According to r2SCAN on HSE06 geometries, the complex formed by a vacancy on the Mg sublattice and a Sc-on-Mg substitution in magnesium oxide (MgO) in Fm-3m, cubic (charge +2, spin 3/2, about C2v symmetry, nucleus: O with 6 Mg at 2.08 to 2.13 Å, 2.95 Å from the atom with the most spin, mean of 4 alike) (remark: in a test radical the isotropic part was over 25% off the all-electron value) has an isotropic ¹⁷O HFCC of -0.97 MHz and a ¹⁷O anisotropic hfi parameter (A∥ − a)/2 of -1.72 MHz.

At the PBEsol on HSE06 geometries level, Au on Si's site next to interstitial Mn in diamond cubic Si in Fd-3m (charge 0, spin 2, about Cs symmetry, nucleus: Si with 3 Si at 2.33 to 2.38 Å, 1 Au at 2.47 Å and 1 Mn at 2.73 Å, 2.73 Å from the atom with the most spin, mean of 2 alike) (remark: sensitive to the k-mesh; the isotropic part lacks core polarization) shows a ²⁹Si isotropic hf coupling (Axx + Ayy + Azz)/3 of 9.87 MHz and a silicon-29 dipolar hyperfine coupling constant (A∥ − A_iso)/2 of 2.67 MHz.

At the PBEsol on HSE06 geometries level, the complex formed by a F-on-O substitution and a C-on-O substitution in alpha-alumina (charge 0, spin 1/2, about C1 symmetry, nucleus: Al with 4 O at 1.82 to 2.08 Å and 1 C at 1.97 Å, 1.97 Å from the atom with the most spin) (remark: the isotropic part lacks core polarization) shows a ²⁷Al isotropic hyperfine coupling constant of 69.6 MHz and a ²⁷Al dipolar hyperfine coupling b (A∥ = a_iso + 2b) of 8.50 MHz.

At the ωB97X-D3(BJ) level, the reactant complex of the gas-phase abstraction Cu(Me-amd) + H → Cu(CH3NC(CH3)NCH2) + H2 (doublet; Me-amd: N,N'-dimethylacetamidinate) shows a d(C–H) for the bond broken by the reaction of 1.10 Å, a Mayer bond order (MBO) of the C–H bond cleaved during the reaction of 0.96, an internuclear distance R(H–H) of the bond created by the reaction of 3.48 Å and a bond order (Mayer) of the H-H bond created by the reaction of 0.00.

At the hybrid DFT (HSE06) level, P on Te's site next to interstitial H in ZnTe in F-43m (in its lowest form at each charge) (remark: the pair may not be bound; not checked against measurements) shows a relaxation volume for q = -2, EF at the VBM of -13.0 Å^3, a V_rel (q = -2, EF = CBM) of -48.1 Å^3, a minimum dE_f/dε over defect orientations for biaxial tensile strain in the (001) plane, q = -2, EF at the VBM of 21 meV/%, an upper bound over defect orientations of the formation energy change per unit tensile biaxial strain in the (001) plane, charge -2, Fermi level at VBM of 48 meV/%, a dE_f/dε for uniaxial stress ∥ [110] (ε > 0 in tension, q = -2, EF = E_VBM, min. over orientations) of 6 meV/% and a maximum strain derivative of the defect formation energy over orientations, uniaxial tension along [110], charge state -2, Fermi level at the VBM of 30 meV/%.

At the harmonic transition-state theory on RPBE//rev-vdW-DF2 level, the reaction Co(acac)3* → Co(CH3C(O)CHC(CH2)O)(acac)2* + H* on Si-terminated CoSi2(111) precovered with 5.4 Cl per nm² (1.49 nm² cell, acac: acetylacetonate) (remark: may be too fast, as any rise to the separated fragments isn't counted; the reactant is unbound in this method, so this means little) shows a 200 °C forward rate constant, log10(k/s⁻¹) of 3.8, a 300 °C forward rate constant, log10(k/s⁻¹) of 5.4 and a 400 °C forward rate constant, log10(k/s⁻¹) of 6.6.

According to LAK on r2SCAN geometries, an O atom (bonded to 1 In and 2 Ga; 2.88 Å from the defect) at interstitial H (charge +1; as a hydroxyl; nearest metals Ga at 2.3 Å, Ga at 2.5 Å, In at 2.5 Å, Ga at 2.6 Å and Ga at 3.0 Å) in amorphous indium gallium oxide with an atomic In:Ga ratio of 1:5 (remark: such values missed their lab check; a learned potential made the glass) has a ¹⁷O quadrupole coupling constant (C_Q) of 3.81 MHz.

At the LAK on r2SCAN geometries level, a Ga atom (neighbours O at 1.80, 1.84, 1.85 and 1.86 Å; nearest metal In at 2.97 Å; 4.5 Å from the defect) at an O vacancy holding one H (charge 0; as H on metal; the missing O was bonded to 2 Ga and 1 Zn; nearest metals Zn at 1.6 Å, Ga at 1.9 Å, Ga at 2.7 Å, Zn at 2.8 Å and Zn at 3.6 Å) in amorphous InGaZnO4 of low density (5.24 g/cm³) (remark: a learned potential made the glass; this form is never the stable one in HSE06) shows a spin-up minus spin-down s-electron count in the atomic PAW sphere of 0.003 electrons, an on-site p spin magnetisation within the PAW radius of 0.003 electrons and a d-orbital spin population in the atom's PAW sphere of 0.001 electrons.

According to ωB97M-V/SMD//B3LYP-D4 with no outer waters and a literature proton hydration energy, the deprotonation of [La(C6H5O7)(H2O)6] to [La(C6H5O7)(OH)(H2O)5]⁻ and H⁺ in aqueous solution (ligand, in any protonation state: citrate) (remark: this method missed its lab check; the method's mean absolute error on like measurements is 4.1 log units) has a pK_a at 25 °C of 13.7 and a ΔG°_rxn(25 °C) of 78.2 kJ mol⁻¹.

At the hybrid DFT (HSE06) level, a Co-on-Ti substitution in rutile (titanium dioxide) (charge -2, spin 3/2, about D2h symmetry) shows a spin population summed over all Co atoms of 2.72 electrons, a spin population summed over all O atoms of 0.20 electrons and a spin population summed over all Ti atoms of 0.08 electrons.

At the r2SCAN+rVV10 level, a parallel-plate capacitor of wurtzite-type Al0.67Sc0.33N(0001) with both Pd(001) plates grounded (8 cation layers, ordered alloy with the minority cation in zigzag chains, fcc Pd electrodes strained to the film's in-plane lattice, abrupt interfaces, single domain, at the interface P points away from) (remark: not checked against measurements; the electrode is strained by up to 6.7%; an electrode reconstructed) shows an area-normalised count of contacts from film nitrogen to electrode palladium of 13.3 per nm², a min. contact length (film N to electrode Pd) of 2.00 Å, a ⟨d⟩ of N(film)–Pd(electrode) contacts of 2.18 Å, an area-normalised count of contacts from film aluminum to electrode palladium of 12.1 per nm², a min. contact length (film Al to electrode Pd) of 2.59 Å and a ⟨d⟩ of Al(film)–Pd(electrode) contacts of 2.92 Å.

According to hybrid DFT (HSE06), the Fe interstitial in wurtzite cadmium selenide in P63mc, hexagonal (remark: a lower state may be missing; this method missed its lab check on levels) has a photoluminescence linewidth at room temperature for recombination of a valence-band hole with the defect in charge state +1 of 0.37 eV.